Relaxed structures from a DFT study of the reaction B-C + CH3OH → B-OCH3 + H-C of one molecule with one B-C bond in amorphous SiBCN with 8% H (modelled as Si28B24N54C8H10)

They can include metastable forms, forms that only their symmetry keeps from distorting, and reference structures, such as a clean host or a free molecule. Many lattices were held, and may come from another functional. Learned potentials proposed many of the starting structures, and made any amorphous part.

A cell of the film after the reaction (24 B, 9 C, 14 H, 54 N, 1 O and 28 Si atoms), relaxed in r2SCAN+rVV10:
130
Lattice="11.104 -0.0794 -0.009 -0.0814 11.1302 0.3757 -0.0096 0.3697 10.8631" pbc="T T T"
N 5.57 5.5 0.219
Si 5.937 3.852 0.262
C 2.519 7.53 0.445
N 9.105 8.914 0.524
N 3.883 10.14 0.489
N 10.819 3.31 0.708
N 2.294 4.77 0.744
B 8.135 7.796 0.66
H 5.416 5.854 1.168
B 2.243 6.133 1.228
Si 5.75 8.354 1.222
N 10.949 10.29 1.162
C 2.16 1.733 1.348
B 9.469 10.118 1.272
Si 3.945 2.262 1.362
Si 1.341 3.412 1.411
B 4.861 10.803 1.405
Si 2.956 9.007 1.572
N 7.147 7.453 1.717
N 4.625 0.793 1.836
Si 10.736 6.419 1.763
N 6.116 3.407 1.872
B 9.983 3.618 1.873
C 6.05 10.006 1.914
N 9.595 4.996 2.11
N 8.864 11.109 2.146
N 1.309 6.33 2.357
B 0.481 9.934 2.372
C 4.33 8.219 2.483
N 1.931 10.016 2.594
N 3.911 3.388 2.734
B 5.069 4.243 2.689
Si 2.091 0.543 2.795
N 9.981 7.469 2.777
B 6.961 2.844 2.903
N 9.923 2.627 3.049
Si 7.4 10.654 2.976
B 8.506 5.062 3.146
B 5.086 9.436 3.087
Si 10.015 0.089 3.229
N 1.165 3.384 3.228
N 5.27 5.499 3.171
B 0.187 2.31 3.287
B 9.608 8.733 3.312
N 0.467 0.954 3.422
C 6.716 1.304 3.516
N 7.834 3.831 3.527
Si 7.314 7.39 3.496
N 10.656 9.658 3.505
Si 4.932 0.706 3.56
Si 4.48 6.853 3.727
B 1.527 6.558 3.764
C 8.137 8.982 3.781
Si 2.782 2.952 3.926
B 9.872 6.589 3.926
N 3.202 1.215 4.036
N 8.467 6.164 4.108
N 5.005 10.133 4.389
N 8.832 0.192 4.496
Si 9.127 3.136 4.515
N 2.858 6.574 4.501
N 5.918 7.592 4.544
B 7.754 1.213 4.627
C 0.182 6.362 4.601
H 8.25 8.988 4.864
H 5.996 4.135 4.961
Si 0.66 4.569 5.12
N 2.351 3.898 5.301
Si 5.792 9.037 5.522
N 8.129 2.218 5.593
N 10.267 3.803 5.63
Si 2.892 5.443 5.831
N 5.98 3.632 5.857
H 0.885 9.147 6.109
B 8.454 10.522 6.092
H 0.013 11.114 6.07
B 7.344 3.231 6.268
N 7.143 9.896 6.34
Si 0.177 6.921 6.415
H 10.339 1.225 6.518
C 10.623 0.171 6.574
N 4.367 5.406 6.638
N 1.237 5.525 6.735
B 5.1 4.109 6.848
H 8.945 6.697 6.845
N 4.936 8.339 6.846
N 0.788 8.497 6.89
N 9.814 6.236 7.12
O 9.38 10.475 7.094
Si 9.688 4.494 7.186
N 8.022 4.016 7.33
H 7.07 9.672 7.335
H 4.285 8.944 7.352
Si 4.938 6.762 7.572
H 4.62 1 7.825
H 0.059 11.247 7.841
B 1.084 4.83 8.063
N 5.374 3.538 8.179
N 10.919 4.098 8.416
N 6.358 6.212 8.424
Si 6.815 4.494 8.507
Si 1.215 8.933 8.543
N 4.302 1.246 8.764
N 2.311 5.077 8.778
B 2.485 6.504 8.817
N 3.756 7.076 8.78
N 2.847 9.647 8.977
B 4.693 2.605 9.125
N 1.291 7.305 9.119
H 8.565 7.496 9.544
N -0.024 9.659 9.622
H 9.398 1.391 9.741
N 10.415 1.467 9.679
N 1.813 0.635 9.929
Si 11.047 3.087 9.878
Si 3.75 8.366 9.922
Si 3.21 11.101 9.866
N 1.639 3.035 10.027
Si 6.346 6.94 10.029
N 7.294 3.992 10.075
Si 2.831 4.269 10.166
N 7.994 7.311 10.368
N 5.434 8.418 10.37
Si 0.164 11.218 10.406
C 4.395 3.308 10.535
H 8.105 4.482 10.464
B 1.165 7.573 10.534
B 1.914 1.818 10.746
B 10.335 8.777 10.659
N 10.919 7.519 11.082

A cell of the film after the reaction (24 B, 9 C, 14 H, 54 N, 1 O and 28 Si atoms), relaxed in r2SCAN+rVV10:
130
Lattice="10.8446 0.0363 -0.2325 0.0377 11.1321 0.0623 -0.2344 0.0622 10.9848" pbc="T T T"
N 6.269 0.48 0.071
N 4.621 4.068 0.126
H 8.713 0.936 0.176
N 8.07 6.843 0.179
B 2.252 7.226 0.329
N 4.07 1.232 0.437
Si 3.421 2.815 0.386
N 3.666 7.699 0.52
N 8.412 1.821 0.577
C 7.387 4.064 0.571
H 10.78 0.144 0.708
H 0.265 7.694 0.841
C 1.041 0.02 0.9
B 5.846 4.563 0.884
N 1.221 7.99 1.035
B 6.294 9.024 1.315
Si 5.294 0.388 1.476
Si 7.325 6.69 1.699
N 5.792 5.733 1.766
N 5.165 9.814 1.779
N 2.653 2.621 2.016
B 8.138 4.271 2.026
Si 1.253 9.466 1.969
Si 1.546 1.337 2.062
Si 3.99 8.555 2.09
Si 7.82 1.653 2.2
N 7.034 8.276 2.304
N 8.655 0.249 2.613
N 8.282 5.615 2.583
N 6.162 1.205 2.674
H 2.765 5.176 2.811
N 2.74 9.464 2.788
N 8.434 3.145 2.918
H 8.099 10.605 2.957
N 0.027 9.646 3.143
Si 10.175 0.09 3.298
N 0.392 1.462 3.31
N 3.557 4.743 3.284
Si 4.919 5.755 3.253
N 4.413 7.402 3.364
Si 3.324 3.087 3.613
B 6.785 8.335 3.738
Si 7.713 5.765 4.184
B 2.886 10.013 4.191
Si 5.414 0.913 4.255
C 3.705 0.135 4.509
B 0.701 2.308 4.487
N 4.763 2.586 4.49
N 6.083 5.128 4.452
N 5.772 9.043 4.529
Si 8.816 3.312 4.639
N 7.476 7.401 4.553
B 4.691 8.107 4.631
N 2.09 2.623 4.755
Si 0.135 9.232 4.867
N 8.954 5.008 5.046
H 10.511 6.987 5.031
C 10.065 10.851 5.105
N 10.455 2.716 5.247
N 10.168 7.911 5.277
C 1.898 9.104 5.282
N 6.783 11.123 5.306
N 7.343 2.821 5.368
Si 5.823 3.67 5.35
H 7.048 7.426 5.479
B 6.141 9.858 5.65
H 2.667 4.035 5.722
Si 2.84 1.31 5.778
N 4.029 7.884 5.869
Si 8.453 10.838 5.885
B 2.582 7.864 6.014
H 7.396 2.166 6.136
N 1.448 0.375 6.29
N 2.936 4.863 6.259
B 9.134 7.955 6.25
Si 10.62 0.978 6.376
B 8.98 5.318 6.447
B 2.095 10.17 6.39
N 8.509 9.227 6.628
N 8.893 0.91 7.01
N 5.138 3.8 6.989
B 1.897 5.574 6.97
N 8.786 6.665 6.958
N 5.944 9.405 7.069
N 2.192 6.998 7.194
Si -0.105 3.528 7.254
N 9.155 4.114 7.274
B 3.938 4.613 7.263
Si 4.395 8.785 7.311
N 3.157 9.973 7.337
B 4.943 2.433 7.516
H 5.737 0.601 7.581
C 3.443 1.799 7.565
N 6.088 1.554 7.679
N 0.935 4.808 7.805
N 0.352 2.085 7.935
Si 7.462 9.298 7.938
H 0.036 9.723 7.958
B 3.253 6.765 8.223
Si 7.736 1.286 8.26
B 8.217 6.636 8.274
Si 3.287 0.101 8.374
B 8.397 4.031 8.498
Si 1.872 2.029 8.736
C 3.535 5.26 8.709
N 4.101 7.838 8.704
H 10.504 8.35 8.731
H 1.353 8.797 8.738
N 7.999 5.351 8.945
N 7.748 7.884 8.89
C 0.335 9.166 8.855
N 7.547 10.729 8.952
N 8.045 2.785 9.223
N 1.952 0.437 9.394
Si 1.892 4.833 9.362
N 4.651 10.941 9.407
N 2.013 3.203 10.049
B 4.459 5.056 9.961
O 0.204 9.966 10.022
Si 6.208 10.449 9.98
N 5.518 6.04 10.105
Si 4.752 7.627 10.289
B 7.37 7.931 10.277
B 4.72 0.727 10.434
Si 7.158 5.542 10.383
B 1.088 10.946 10.384
N 1.502 6.114 10.527
B 7.747 2.896 10.693
H 0.491 6.09 10.691
C 6.179 8.796 10.748

A cell of the film with the gas or its products, at a minimum along the reaction's path (24 B, 9 C, 14 H, 54 N, 1 O and 28 Si atoms), relaxed in r2SCAN+rVV10:
130
Lattice="10.8446 0.0363 -0.2325 0.0377 11.1321 0.0623 -0.2344 0.0622 10.9848" pbc="T T T"
H 10.147 10.166 -0.112
N 6.195 0.484 0.122
H 8.669 0.977 0.222
N 4.508 4.102 0.165
N 7.965 6.857 0.206
Si 3.319 2.853 0.434
B 2.164 7.207 0.398
N 4.014 1.292 0.45
N 8.319 1.849 0.609
C 7.278 4.078 0.6
N 3.575 7.694 0.578
B 5.743 4.587 0.914
H 0.175 7.697 0.89
N 1.137 7.953 1.112
C 1.251 11.062 1.089
B 6.182 9.043 1.35
Si 5.196 0.396 1.512
Si 7.229 6.712 1.728
N 5.696 5.75 1.799
N 5.041 9.826 1.815
Si 1.171 9.428 2.04
N 2.55 2.623 2.054
B 8.033 4.285 2.053
Si 1.511 1.268 2.167
Si 7.718 1.664 2.228
Si 3.894 8.539 2.153
N 6.921 8.296 2.339
N 8.548 0.253 2.624
N 8.184 5.629 2.609
N 6.054 1.216 2.712
N 8.326 3.158 2.949
H 2.669 5.191 2.858
N 2.632 9.365 2.913
N 10.772 9.684 2.953
H 7.994 10.607 2.967
Si 10.069 0.094 3.309
N 3.462 4.748 3.321
Si 4.831 5.751 3.287
N 0.298 1.454 3.356
N 4.338 7.388 3.418
Si 3.217 3.095 3.645
B 6.662 8.341 3.773
Si 7.612 5.773 4.208
Si 5.3 0.919 4.29
B 2.765 9.989 4.265
C 3.575 0.138 4.543
B 0.589 2.316 4.516
N 4.65 2.587 4.536
N 5.989 5.123 4.479
N 7.356 7.405 4.581
N 5.651 9.045 4.576
Si 8.708 3.325 4.666
B 4.576 8.102 4.685
N 1.977 2.64 4.792
Si 0.007 9.25 4.913
N 8.853 5.02 5.074
H 10.379 7.002 5.052
C 9.94 10.871 5.126
N 10.344 2.725 5.281
N 10.038 7.924 5.306
N 6.659 11.135 5.34
N 7.239 2.831 5.399
Si 5.72 3.676 5.382
C 1.758 9.126 5.367
H 6.93 7.422 5.508
H 2.561 4.081 5.746
B 6.014 9.871 5.687
Si 2.716 1.323 5.803
N 3.891 7.901 5.917
Si 8.332 10.85 5.911
B 2.443 7.884 6.079
H 7.297 2.168 6.159
N 2.822 4.904 6.295
B 9.006 7.967 6.279
N 1.327 0.397 6.367
Si 10.49 0.994 6.399
B 8.864 5.333 6.475
B 1.954 10.186 6.472
N 8.377 9.24 6.654
N 8.774 0.925 7.036
N 5.027 3.835 7.017
B 1.779 5.598 7.018
N 8.657 6.677 6.983
Si 10.62 3.581 7.053
N 5.805 9.431 7.106
N 9.039 4.129 7.303
B 3.829 4.653 7.295
N 2.056 7.023 7.262
Si 4.267 8.797 7.362
N 3.023 9.99 7.415
B 4.834 2.47 7.538
H 5.629 0.632 7.59
C 3.332 1.83 7.582
N 5.974 1.587 7.694
N 0.828 4.81 7.847
N 0.226 2.1 7.973
Si 7.328 9.31 7.963
Si 7.618 1.306 8.284
B 8.076 6.648 8.295
B 3.123 6.792 8.282
Si 3.232 0.143 8.394
B 8.279 4.046 8.527
H 10.263 9.958 8.543
Si 1.76 2.088 8.726
C 3.421 5.283 8.748
N 3.982 7.859 8.757
N 7.592 7.887 8.904
H 10.244 8.209 8.899
N 7.875 5.362 8.97
N 7.419 10.753 8.958
N 7.932 2.799 9.25
C 10.471 9.196 9.307
N 1.864 0.475 9.437
Si 1.785 4.847 9.406
N 4.57 10.993 9.444
H 0.696 9.173 9.785
B 4.348 5.083 9.998
Si 6.119 10.461 10.021
N 1.916 3.21 10.075
N 5.41 6.058 10.137
Si 4.65 7.642 10.334
B 7.278 7.957 10.309
Si 7.048 5.56 10.415
B 4.669 0.783 10.465
O 9.655 9.383 10.464
N 1.406 6.093 10.599
B 1.504 0.2 10.703
B 7.642 2.914 10.723
H 0.405 6.046 10.808
C 6.076 8.814 10.786

A cell of the film with the gas or its products, at a minimum along the reaction's path (24 B, 9 C, 14 H, 54 N, 1 O and 28 Si atoms), relaxed in r2SCAN+rVV10:
130
Lattice="10.8446 0.0363 -0.2325 0.0377 11.1321 0.0623 -0.2344 0.0622 10.9848" pbc="T T T"
N 6.176 0.479 0.163
N 4.489 4.112 0.196
N 7.941 6.869 0.248
H 8.684 0.985 0.269
B 2.124 7.238 0.391
N 4.003 1.306 0.482
Si 3.301 2.861 0.465
N 8.303 1.849 0.646
C 7.257 4.081 0.636
N 3.54 7.694 0.613
B 5.724 4.596 0.946
H 0.131 7.667 0.916
N 1.08 8.011 1.065
C 1.239 11.082 1.122
B 6.147 9.048 1.387
Si 5.171 0.4 1.549
N 5.671 5.76 1.831
Si 7.201 6.719 1.767
N 5.006 9.829 1.851
Si 1.131 9.454 2.049
N 2.531 2.636 2.083
B 8.013 4.291 2.085
Si 1.492 1.281 2.197
Si 3.859 8.539 2.188
Si 7.698 1.668 2.262
N 6.893 8.305 2.373
N 8.162 5.636 2.639
N 8.522 0.263 2.679
N 6.034 1.218 2.746
H 2.653 5.192 2.884
N 2.588 9.355 2.937
N 8.305 3.165 2.978
N 10.743 9.683 2.983
H 7.963 10.629 3.042
Si 10.05 0.097 3.345
Si 4.811 5.756 3.323
N 0.281 1.457 3.391
N 3.445 4.752 3.353
N 4.314 7.394 3.457
Si 3.2 3.099 3.673
B 6.64 8.347 3.808
Si 7.595 5.777 4.24
Si 5.283 0.917 4.321
B 2.738 9.988 4.285
B 0.573 2.319 4.549
N 5.972 5.123 4.508
C 3.554 0.137 4.56
N 4.631 2.587 4.568
N 7.339 7.409 4.605
N 5.632 9.046 4.62
Si 8.692 3.328 4.692
B 4.559 8.104 4.725
N 1.962 2.647 4.822
Si -0.015 9.246 4.945
N 8.837 5.02 5.099
H 10.324 6.995 5.056
C 9.927 10.871 5.164
N 10.327 2.73 5.311
N 10.02 7.919 5.348
N 7.226 2.825 5.425
Si 5.709 3.672 5.408
C 1.74 9.127 5.398
N 6.643 11.133 5.378
H 6.937 7.43 5.542
B 6.002 9.871 5.731
Si 2.705 1.328 5.827
H 2.561 4.086 5.765
N 3.875 7.897 5.96
Si 8.32 10.85 5.953
B 2.429 7.89 6.106
H 7.293 2.178 6.198
N 2.825 4.906 6.318
B 8.997 7.962 6.337
N 1.319 0.403 6.393
Si 10.479 0.993 6.436
B 8.823 5.331 6.503
B 1.946 10.193 6.498
N 8.37 9.244 6.699
N 5.026 3.83 7.045
B 1.775 5.586 7.036
N 8.587 6.667 6.998
N 8.762 0.928 7.074
Si 10.599 3.584 7.074
N 5.796 9.432 7.153
N 9.018 4.131 7.333
B 3.83 4.647 7.319
N 2.026 7.021 7.293
Si 4.254 8.802 7.401
N 3.015 9.998 7.445
H 5.624 0.629 7.632
C 3.324 1.834 7.609
B 4.831 2.467 7.571
N 5.97 1.583 7.739
N 0.817 4.813 7.865
N 0.216 2.109 7.998
Si 7.326 9.311 8.008
H 0.436 7.472 8.227
H 0.03 9.819 8.224
Si 7.616 1.308 8.329
B 8.085 6.656 8.34
B 3.12 6.781 8.315
Si 3.218 0.153 8.425
O 10.55 7.873 8.549
B 8.275 4.052 8.568
Si 1.748 2.099 8.753
C 3.42 5.275 8.765
N 3.955 7.857 8.794
N 7.888 5.37 9.021
N 7.587 7.895 8.953
N 7.426 10.747 9.021
C 0.082 9.156 9.105
N 7.926 2.804 9.29
Si 1.777 4.853 9.427
N 1.851 0.492 9.469
H 1.106 9.188 9.496
N 4.557 11.002 9.476
H 10.233 9.582 9.625
B 4.34 5.082 10.023
N 1.905 3.223 10.102
Si 6.098 10.463 10.059
N 5.4 6.061 10.166
B 7.231 7.949 10.341
Si 4.622 7.639 10.374
B 4.655 0.79 10.501
Si 7.042 5.563 10.453
H 0.367 6.285 10.501
N 1.382 6.152 10.553
B 1.468 0.211 10.728
B 7.63 2.915 10.761
C 6.04 8.814 10.821

A cell of the film with the gas or its products, at a minimum along the reaction's path (24 B, 9 C, 14 H, 54 N, 1 O and 28 Si atoms), relaxed in r2SCAN+rVV10:
130
Lattice="10.8446 0.0363 -0.2325 0.0377 11.1321 0.0623 -0.2344 0.0622 10.9848" pbc="T T T"
N 6.212 0.46 0.134
H 8.66 0.991 0.202
N 4.552 4.146 0.156
N 8.148 6.845 0.194
N 4.055 1.33 0.436
Si 3.357 2.887 0.437
B 2.131 7.185 0.413
N 8.299 1.862 0.58
C 7.321 4.125 0.555
N 3.535 7.661 0.599
B 5.805 4.624 0.891
H 0.149 7.652 0.964
N 1.114 7.93 1.133
C 1.403 11.043 1.135
B 6.133 9.067 1.368
Si 5.197 0.403 1.515
Si 7.341 6.763 1.693
N 5.78 5.808 1.757
N 5.007 9.844 1.869
B 8.081 4.308 2.012
Si 1.179 9.418 2.039
N 2.619 2.639 2.063
Si 7.73 1.676 2.207
Si 3.883 8.519 2.165
Si 1.683 1.207 2.26
N 6.963 8.342 2.309
N 8.587 0.289 2.616
N 8.249 5.645 2.581
N 6.075 1.213 2.71
H 2.743 5.21 2.838
H 8.067 10.587 2.84
N 8.35 3.171 2.911
N 10.781 9.695 2.947
N 2.615 9.292 2.951
Si 10.108 0.118 3.293
N 3.539 4.765 3.295
Si 4.907 5.766 3.253
N 0.371 1.447 3.358
N 4.391 7.388 3.415
Si 3.268 3.12 3.639
B 6.697 8.347 3.751
Si 7.663 5.763 4.171
Si 5.321 0.912 4.283
B 2.762 9.972 4.26
N 6.047 5.106 4.443
C 3.555 0.159 4.478
B 0.632 2.32 4.503
N 4.683 2.582 4.545
N 7.389 7.393 4.54
Si 8.747 3.314 4.626
N 5.693 9.024 4.597
B 4.61 8.093 4.691
N 2.015 2.674 4.784
Si 0.02 9.266 4.901
N 8.907 5.002 5.024
H 10.4 7.006 4.99
C 9.96 10.888 5.114
N 10.376 2.713 5.269
N 10.058 7.923 5.261
N 7.283 2.818 5.373
Si 5.765 3.672 5.37
C 1.766 9.138 5.378
N 6.653 11.127 5.367
H 6.953 7.397 5.461
H 2.601 4.086 5.735
B 6.069 9.832 5.717
Si 2.736 1.352 5.793
N 3.904 7.907 5.916
Si 8.349 10.856 5.896
B 2.453 7.892 6.072
H 7.364 2.178 6.151
B 9.017 7.955 6.219
N 2.858 4.909 6.286
N 1.356 0.415 6.359
Si 10.512 0.999 6.388
B 8.886 5.309 6.42
B 1.989 10.208 6.461
N 8.4 9.237 6.609
N 8.652 6.654 6.901
N 8.793 0.912 7.039
Si 10.645 3.576 7.036
N 5.068 3.848 7.008
B 1.799 5.593 6.997
N 5.87 9.347 7.145
N 2.05 7.02 7.237
N 9.059 4.122 7.269
B 3.864 4.666 7.285
Si 4.291 8.794 7.368
N 3.093 10.033 7.372
B 4.865 2.484 7.533
H 5.65 0.642 7.584
C 3.354 1.855 7.572
N 6.003 1.592 7.692
N 0.855 4.801 7.83
N 0.242 2.101 7.974
Si 7.418 9.282 7.977
B 8.139 6.623 8.23
Si 7.642 1.3 8.284
B 3.104 6.8 8.268
Si 3.255 0.17 8.379
B 8.301 4.042 8.495
Si 1.775 2.092 8.733
C 3.442 5.3 8.738
H 9.898 9.259 8.651
N 3.922 7.883 8.762
N 7.905 5.365 8.931
N 7.878 7.893 8.895
N 7.447 10.726 8.979
N 7.959 2.804 9.228
N 1.89 0.474 9.44
Si 1.806 4.847 9.394
N 4.602 11.048 9.419
C 10.152 9.53 9.678
H 10.008 10.6 9.824
B 4.387 5.12 9.984
Si 6.109 10.458 10.011
N 1.95 3.221 10.074
N 5.442 6.124 10.096
H 0.35 9.223 10.09
Si 4.577 7.651 10.337
B 8.405 7.917 10.264
Si 7.075 5.635 10.368
B 4.707 0.811 10.46
H 6.687 8.232 10.512
N 1.39 6.087 10.583
O 9.357 8.812 10.636
B 1.594 0.205 10.733
B 7.66 2.941 10.695
H 0.386 6.025 10.775
C 5.879 8.852 10.815

A cell of the film after the reaction (24 B, 9 C, 14 H, 54 N, 1 O and 28 Si atoms), relaxed in r2SCAN+rVV10:
130
Lattice="10.8446 0.0363 -0.2325 0.0377 11.1321 0.0623 -0.2344 0.0622 10.9848" pbc="T T T"
N 6.217 0.45 0.125
H 8.661 0.996 0.193
N 4.551 4.145 0.158
N 8.148 6.849 0.191
N 4.064 1.326 0.424
B 2.124 7.173 0.41
Si 3.357 2.881 0.45
N 8.294 1.865 0.57
C 7.322 4.128 0.551
N 3.53 7.649 0.597
B 5.806 4.624 0.888
H 0.14 7.637 0.958
N 1.104 7.918 1.122
C 1.488 11.025 1.175
B 6.129 9.064 1.361
Si 5.201 0.396 1.501
Si 7.343 6.765 1.691
N 5.783 5.808 1.755
N 4.999 9.838 1.86
B 8.083 4.309 2.007
Si 1.183 9.402 2.033
N 2.665 2.617 2.087
Si 7.737 1.675 2.198
Si 3.884 8.505 2.16
N 6.96 8.346 2.305
Si 1.829 1.124 2.382
N 8.607 0.296 2.6
N 8.251 5.647 2.578
N 6.078 1.207 2.697
H 8.102 10.578 2.797
N 8.354 3.171 2.906
H 2.742 5.226 2.86
N 10.785 9.693 2.941
N 2.606 9.238 2.966
Si 10.128 0.124 3.282
N 3.54 4.779 3.31
Si 4.915 5.764 3.253
N 0.419 1.424 3.374
N 4.406 7.385 3.412
Si 3.278 3.135 3.646
B 6.686 8.347 3.746
Si 7.666 5.763 4.168
Si 5.316 0.917 4.263
B 2.735 9.942 4.251
C 3.487 0.185 4.397
N 6.054 5.1 4.441
B 0.64 2.318 4.499
N 4.688 2.578 4.55
N 7.378 7.393 4.535
Si 8.752 3.315 4.622
N 5.681 9.027 4.597
B 4.604 8.089 4.69
N 2.018 2.695 4.792
Si 0.009 9.265 4.894
N 8.912 5.004 5.02
H 10.392 7.004 4.981
C 9.95 10.889 5.103
N 10.047 7.92 5.249
N 10.377 2.707 5.266
N 7.289 2.818 5.371
Si 5.772 3.669 5.374
C 1.754 9.136 5.383
N 6.629 11.131 5.365
H 6.941 7.392 5.457
H 2.599 4.095 5.736
B 6.061 9.829 5.717
Si 2.717 1.367 5.793
N 3.893 7.905 5.913
Si 8.339 10.859 5.884
H 7.379 2.175 6.145
B 2.442 7.889 6.076
B 9.01 7.955 6.21
N 2.857 4.915 6.29
N 1.347 0.417 6.358
Si 10.502 1.001 6.381
B 8.887 5.31 6.416
B 1.983 10.213 6.458
N 8.393 9.239 6.597
N 8.649 6.655 6.896
N 8.782 0.913 7.029
Si 10.644 3.572 7.038
N 5.066 3.849 7.007
B 1.796 5.592 7.001
N 5.869 9.337 7.143
N 2.04 7.021 7.242
N 9.059 4.124 7.265
B 3.863 4.669 7.287
Si 4.287 8.792 7.364
N 3.102 10.045 7.352
B 4.859 2.485 7.531
H 5.644 0.644 7.586
C 3.347 1.854 7.568
N 5.997 1.594 7.69
N 0.855 4.794 7.833
N 0.233 2.095 7.978
Si 7.42 9.281 7.971
B 8.146 6.627 8.23
Si 7.636 1.302 8.278
B 3.096 6.8 8.271
Si 3.252 0.171 8.378
B 8.301 4.046 8.491
Si 1.763 2.081 8.747
C 3.44 5.3 8.741
H 9.861 9.363 8.69
N 3.912 7.887 8.761
N 7.909 5.369 8.929
N 7.894 7.899 8.894
N 7.444 10.726 8.969
N 7.955 2.808 9.22
Si 1.807 4.837 9.396
N 4.605 11.045 9.407
N 1.897 0.468 9.454
C 10.127 9.584 9.726
H 10.008 10.65 9.919
B 4.386 5.118 9.986
Si 6.109 10.45 10.001
N 1.951 3.215 10.08
N 5.441 6.123 10.092
H 0.321 9.25 10.117
Si 4.571 7.647 10.334
B 8.402 7.931 10.27
B 4.713 0.808 10.448
Si 7.076 5.638 10.365
H 6.678 8.222 10.504
N 1.386 6.076 10.581
B 7.657 2.945 10.687
O 9.325 8.847 10.663
B 1.645 0.204 10.766
H 0.382 6.013 10.771
C 5.874 8.846 10.809

A cell of the film with the gas or its products, at a minimum along the reaction's path (24 B, 9 C, 14 H, 54 N, 1 O and 28 Si atoms), relaxed in r2SCAN+rVV10:
130
Lattice="10.8707 -0.2289 -0.0519 -0.2231 10.5665 0.1916 -0.0563 0.1841 11.2328" pbc="T T T"
H 7.198 0.11 0.006
N -0.004 0.219 0.286
Si 5.052 7.075 0.345
N 2.295 1.007 0.521
N 3.363 4.291 0.526
H 2.62 3.612 0.628
Si 8.535 2.101 0.699
N 9.246 3.651 0.762
B 0.911 1.194 0.866
N 6.746 7.334 0.885
N 8.77 8.87 0.962
B 9.42 10.198 1.08
Si 5.735 2.972 1.427
N 3.92 6.798 1.541
N 9.061 0.718 1.612
N 7.02 1.916 1.569
N 4.239 10.116 1.599
Si 3.33 0.81 1.867
N 0.653 2.105 1.931
Si 3.981 5.099 1.945
B 9.364 4.251 2.082
Si 7.146 5.936 2.117
Si 7.639 8.419 2.232
N 4.384 2.165 2.4
C 5.842 4.593 2.364
N 8.745 5.46 2.454
Si 7.686 0.798 2.658
N 6.814 9.775 2.798
B 0.54 3.145 2.927
B 0.698 1.082 3.021
Si 5.112 9.642 3.024
N 10.109 3.525 3.091
Si 3.274 7.15 3.08
H 0.973 7.527 3.17
C 2.117 0.481 3.313
N 2.865 5.383 3.26
N 1.845 8.013 3.387
C 7.422 7.17 3.526
N 4.605 8.155 3.694
N 10.545 0.885 3.976
B 8.577 6.071 4.001
N 5.264 0.204 4.094
Si 4.808 1.815 4.092
N 7.965 1.753 4.091
B 2.379 1.845 4.214
Si 9.562 2.351 4.192
C 1.542 3.139 4.192
B 2.549 4.377 4.338
Si 6.284 4.48 4.322
Si 1.649 9.392 4.376
Si 5.901 7.381 4.528
N 9.816 6.596 4.748
N 5.285 5.814 4.78
H 10.489 5.83 4.837
N 7.887 4.957 4.875
N 0.021 9.468 5.016
B 0.168 0.304 5.152
N 3.455 1.76 5.186
C 5.823 2.87 5.182
H 5.107 10.304 5.195
B 7.147 1.985 5.301
N 3.335 4.482 5.513
B 0.717 2.527 5.578
B 4.102 5.733 5.564
N 10.222 2.801 5.744
Si 10.253 7.885 5.812
N 2.613 9.375 5.809
Si 2.905 0.448 6.179
N 6.16 8.035 6.153
C 1.039 1.091 6.291
B 8.003 5.102 6.344
Si 4.356 3.435 6.401
N 7.792 1.392 6.471
B 7.557 7.664 6.498
N 8.722 8.526 6.602
C 3.759 6.745 6.657
N 0.758 7.566 6.829
Si 2.454 8 6.902
Si 9.13 2.465 6.998
B 5.1 7.478 6.971
N 7.711 6.341 7.106
N 8.186 3.912 7.205
H -0.048 4.564 7.225
H 0.649 6.613 7.213
N 5.285 4.653 7.344
N 4.005 0.208 7.492
B 7.253 1.096 7.777
N 3.595 2.757 7.839
O 0.591 4.937 7.856
Si 0.409 0.713 8.046
B 4.344 5.706 7.984
Si 6.672 3.945 8.056
Si 8.648 9.22 8.212
Si 4.614 1.505 8.447
N 9.98 1.682 8.372
N 5.252 7.117 8.444
N 8.052 0.114 8.512
C 6.336 2.129 8.534
N 3.013 8.585 8.519
N 10.258 9.569 8.598
B 2.817 10.042 8.582
Si 7.031 6.631 8.699
H 0.027 9.008 8.727
B 2.989 3.666 8.816
H 9.974 5.656 8.938
N 1.889 0.278 8.952
N 3.464 5.022 9.115
C -0.052 5.195 9.111
B 8.823 1.198 9.19
B 4.223 8.084 9.155
N 7.022 5.063 9.41
N 7.843 8.046 9.37
H 10.462 4.036 9.513
N 2.121 2.942 9.707
H 0.705 5.66 9.75
N 4.245 0.858 10.04
B 6.778 2.403 10.017
Si 2.566 1.326 10.119
N 8.14 1.952 10.275
H 1.601 3.48 10.39
B 6.061 4.748 10.438
B 3.805 5.071 10.523
N 4.511 8.509 10.509
N 5.979 3.37 10.892
N 5.096 5.747 10.855
Si 7.493 8.684 10.965
N 6.428 10.047 11.075
H 0.156 10.273 11.111
H 8.871 4.429 11.228
Si 4.73 10.133 11.158
